Simulation summary

Task: estimate the DFT (PBEsol) result for Nb6MnAl (space group Pm-3).
Answer: unit-cell edge length a 5.081 angstrom

Q: What does DFT (PBEsol) give for a neutral Cu-on-Lu antisite defect (CuLu) in LuCu2O4 (space group I41/a) (28-atom cell)?
A: The N(E) within ~0.4 eV of EF is 0.428 states/eV per atom, the spin polarization near EF is 6.64 %, the total magnetic moment per cell is 0.665 μB and the largest atomic spin magnetic moment is 0.136 μB.

Q: What does DFT (PBEsol) give for a substitutional Ni impurity at the Pd site (NiPd) (4-fold site) in Sr2PtPd3Si4 (space group C222) (1 in 9)?
A: The N(E) within ~0.4 eV of EF is 0.479 states/eV per atom.

Q: What does hybrid DFT (HSE06) give for Zr4InC2Se (space group P-6m2)?
A: The N(E) within ~0.4 eV of EF is 0.188 states/eV per atom.